First-principles data

LDA gives the (001) surface of Sb-containing Si at +1% strain and a relative H chemical potential of −0.4 eV a surface energy of 0.709 J/m², a clearing potential of -1.06 eV, a mean surface stress of 0.514 N/m, a distance to a phase boundary of 0.19 eV and a segregation energy of -1.07 eV.